Simulation summary

## Ti2BiNaO6 in P4mm, biaxial ε∥ = +0.5%, (001) plane
LDA results
lattice constant a: 5.410 Å
lattice constant c: 4.000 Å
density: 6.010 g/cm³
mean distance to the nearest neighbour: 1.957 Å
shortest distance from Na to its first shell of neighbours: 2.448 Å
longest distance from Na to its first shell of neighbours: 2.745 Å
lab value: unstrained Na0.5Bi0.5TiO3 (alloy, rhombohedral perovskite, R3c): density = 6.01 g/cm³ (ceramic, X-ray density, powder XRD Rietveld)

## CaLi4N2 in I41/amd
PBEsol results
calculated band gap: 1.37 eV

## Ge2Ta2O7 in Fd-3m
PBE results
formation energy: -2.12 eV per atom

## Al3PAs2 in Imm2
PBEsol results
remark: doubtful
electron effective mass: 0.31 electron masses

## SnCuInAg in Pm
PBEsol results
density of states within about 0.2 eV of the Fermi level: 0.349 states/eV per atom

## GaCrCo2 Heusler alloy
PBEsol results
magnetic moment: 0.75 μB per atom
lab value: saturation moment per atom = 0.752 μB (L2_1 Heusler)

## SnGeO4 in Cmmm, biaxial ε∥ = +3%, (001) plane
rev-vdW-DF2 results
energy relative to the unstrained cell: 16.38 meV/atom
mean in-plane stress, positive in tension: 7.258 GPa

## Zr2CaSrO6 in Imm2
revPBE results
remark: doubtful: it includes the strain energy of another functional's geometry
formation energy: -3.10 eV per atom